Computed values

* GeSb2Se4, neutral Ge-on-Sb antisite (Ge_Sb) (site 2 of 2) in a sheet, 28-atom supercell, elemental reference states: LDA (remark: doubtful: it includes the strain energy of another functional's geometry) defect formation energy 0.08 eV
* α-NaS(10-10) surface, 17.6 Å thick layer: PBE ionization energy 3.60 eV
* Pt2PBr (R3m, no. 160), isolated sheet, 3-layer stack: PBE+rVV10L (remark: doubtful: the gap is so narrow that the bands may be crossed or inverted) theoretical band gap 0.05 eV
* MoW3SSe7 (P3m1, no. 156), neutral S-on-Se antisite (S_Se) (site 7 of 7), 36-atom supercell, elemental reference states: PBE+D3(BJ) defect formation energy -0.50 eV
* GaAl5N6 (Cm), neutral Al vacancy (site 5 of 5), 36-atom cell, from the pure elements: LDA defect formation energy 10.11 eV
* W3S4Se2 (Cm, no. 8), isolated sheet, 2-layer stack: PBE+D3(BJ) cleavage energy 0.60 J/m2
* Zn2SeTe (P3m1), (11-20) surface, 4.1 Å film: PBE electron affinity 3.01 eV
* CaGe, (001)-oriented slab, t ≈ 8 Å, outermost Ca atoms replaced with Gd: LDA net moment 1.75 μB/atom